DFT results

Calculations on Ca2KN4Re (space group Pmn21) with r²SCAN yield a calculated minimum direct band gap of 3.37 eV and a calculated band gap including spin-orbit coupling of 3.21 eV. Calculations on O8PtS2 (space group C2/m) with HSE06 yield a calculated minimum direct band gap of 3.79 eV, a calculated band gap including spin-orbit coupling of 3.68 eV and a calculated lowest direct bandgap including spin-orbit interaction of 3.86 eV. Calculations on Na4O5Te (space group P-1) with HSE06 yield a calculated minimum direct band gap of 4.17 eV, a calculated band gap including spin-orbit coupling of 4.03 eV and a calculated lowest direct bandgap including spin-orbit interaction of 4.17 eV. With GW (G0W0 from r2SCAN), we obtain for B4 MgSe a calculated minimum direct band gap of 4.62 eV, a quasiparticle renormalization factor Z at the VBM of 0.79, a quasi-particle pole strength at the conduction band bottom of 0.83, a calculated band gap including spin-orbit coupling of 4.52 eV and a calculated lowest direct bandgap including spin-orbit interaction of 4.52 eV. Experiment gives MgSe (zinc blende, F-43m) a band gap of 4.05 eV (300 K).